DFT results

## TiIn3 (I4/mmm)
DFT (r2SCAN) results
electron-phonon resistivity at 300 K: 17.2 micro-ohm cm

## LaGa3Al (I4mm)
DFT (PBEsol) results
electron-phonon resistivity at 300 K: 25.4 micro-ohm cm

## Ba2CuSi (R3m), on the lattice of Ba2PtSi
DFT (PBEsol) results
electron-phonon resistivity at 300 K: 84.6 micro-ohm cm

## Lu2S (P6_3mc)
DFT (PBEsol) results
electron-phonon resistivity at 300 K: 108.4 micro-ohm cm

## B1 niobium carbide, (110) in-plane biaxial strain of +2%
DFT (PBEsol) results
electron-phonon resistivity at 300 K: 21.8 micro-ohm cm
experiment: unstrained NbC (cubic (A1), Fm-3m): resistivity 35 μΩ cm

## ordered Hf0.75Zr0.25C (I4/mmm)
DFT (r2SCAN) results
electron-phonon resistivity at 300 K: 15.1 micro-ohm cm

## Cu7Ga (Fm-3m), lattice fixed to that of Cu7Si
DFT (r2SCAN) results
electron-phonon resistivity at 300 K: 3.4 micro-ohm cm

## BaPdTe2 (I-4m2)
DFT (PBEsol) results
electron-phonon resistivity at 300 K: 97.4 micro-ohm cm